Computed values

Calculations on C10H10CuN4O6 in P21/c with r2SCAN+rVV10 yield a number of 2p electrons per nitrogen atom in filled states of 3.0, an occupied N 2p band center relative to the valence band maximum of -4.85 eV, a number of 1s electrons per hydrogen atom in filled states of 0.5 and an occupied H 1s band center relative to the valence band maximum of -6.80 eV.
With DFT-r2SCAN, we obtain for Sr₃MgNb₂O₉ in P3̄m1, No. 164 an elastic constant C11 of 273 GPa, an elastic constant C12 of 89.7 GPa, an elastic constant C13 of 88.1 GPa, an elastic constant C33 of 278 GPa, an elastic constant C44 of 86.9 GPa and an elastic constant C14 of 2.6 GPa.
With r2SCAN+rVV10, we obtain for EuBi₃O₄Cl₄ in Pmm2, No. 25 a spin splitting between the valence band edges of 0.09 eV and a fully spin-polarised energy range at the bottom of the conduction band of 2.99 eV.
Calculations on langasite-type La₃Zn₃Ge₂SbO₁₄ with DFT-r2SCAN yield a bulk modulus B_0 of 118 GPa.
Calculations on Ba₂PuSbO₆ in I4/m, No. 87 with DFT-HSE06 yield a calculated minimum vertical gap between the valence and conduction bands of 2.68 eV.
With r2SCAN shifted to the HSE06 gap, we obtain for RbF in Pm3̄m, No. 221 a refractive index n (λ → ∞) of 1.50, an optical dielectric constant of 2.24, a refractive index at 589 nm of 1.51, a V_d of 97, an E_onset (direct absorption, α = 1/μm) of 8.42 eV and a calculated absorption onset relative to the band gap of 0.01 eV. Experimentally, RbF (Fm-3m) has a refractive index of 1.394 (at 750 nm). Experimentally, RbF (NaCl type, Fm-3m) has an electronic permittivity of 1.9 (infrared reflectivity oscillator fit).
Calculations on LaIrAsO in P4/nmm with DFT-r2SCAN yield a number of 4s electrons per arsenic atom in filled states of 1.6, an occupied As 4s band centre relative to E_F of -12.51 eV, a number of 4p electrons per arsenic atom in filled states of 3.4, an occupied As 4p band centre relative to E_F of -4.97 eV, a number of 2p electrons per oxygen atom in filled states of 4.7 and an occupied O 2p band centre relative to E_F of -4.46 eV.
With r2SCAN+SOC, we obtain for LaBiAl₂O₆ in Imm2, No. 44 a spin splitting of the valence band of 13 meV, a spin splitting of the conduction band of 24 meV and a conduction band spin splitting parameter α_c of 0.36 eV Å.
With DFT-r2SCAN, we obtain for alpha-CsReO₄ in I4₁/amd, No. 141 an unsigned quadrupole coupling constant (QCC) of Re of 86.2 MHz, a highest-frequency Re NQR line of 25.9 MHz, a V_zz(O) of 2.28 ×10²¹ V/m², a η of the EFG at O of 0.03, an unsigned quadrupole coupling constant (QCC) of O of 1.41 MHz and a highest-frequency O NQR line of 0.423 MHz.
Calculations on Ba₂Zn₃ in Cmce, No. 64 with DFT-r2SCAN yield a plasma frequency ω_p of 2.97 eV, a √⟨v_F²⟩ of 3.53 ×10⁵ m/s, a ρ_0 × λ of 21.5 ×10⁻¹⁶ Ω m², a minimum plasma energy ħω_p of 2.43 eV, a max. plasma freq. of 3.77 eV and a ρλ product along the best axis of 14.8 ×10⁻¹⁶ Ω m².
With DFT-r2SCAN, we obtain for RuRh₉Pt₂ in P4/mmm, No. 123 a reflectance dip wavelength of 400 nm and a reflectance at the dip of 74 %.
Calculations on NiPd₂Ag in P4/mmm, No. 123 with DFT-r2SCAN yield a bare conduction-electron plasma energy E_p of 4.99 eV, a lowest unscreened intraband plasma energy over electric-field directions of 4.05 eV, a Q_LSP (−ε′/ε″) at 633 nm of 0.64, a solar absorptivity of the opaque material of 30 %, a T_lum (film thickness 10 nm) of 25 % and a hyperbolic bandwidth of 0.00 eV.
With DFT-r2SCAN, we obtain for ScNb₃In₂C₂ in P3m1, No. 156 a reflectance dip wavelength of 480 nm and a reflectance at the dip of 48 %.
With DFT-r2SCAN, we obtain for CrTi₂S₄ in C2/m, No. 12 a Cr 3d PDOS at E_F (states/eV/Cr atom) of 0.32, a Ti 3d PDOS at E_F (states/eV/Ti atom) of 0.74 and a S 3p PDOS at E_F (states/eV/S atom) of 0.066.
With r2SCAN+rVV10, we obtain for K₂Bi₂US₆ in C2/m, No. 12 an electron DOS effective mass of 11 m_0, an effective conduction band density of states (300 K) of 8.7e+20 cm⁻³, an energy offset of the next same-spin conduction band of 0.00 eV, an effective mass of a hole (m*_h) of 16 m_0, a DOS effective mass m*_DOS (holes) of 8.9 m_0 and a N_V (300 K) of 6.7e+20 cm⁻³.
With DFT-r2SCAN, we obtain for UFe₂Al₁₀ in Cmcm, No. 63 an avg. Bader vol. (U) of 22.0 Å³, an avg. Bader vol. (Fe) of 25.9 Å³ and an avg. Bader vol. (Al) of 12.6 Å³.